DFT results

[r2SCAN+SOC] Ca6 Ni1 Sb2 (P6̄2m), Pb_Sb, 1 of 12 replaced (remark: doubtful: it includes the strain energy of another functional's geometry): ΔE_sub = 1.3 eV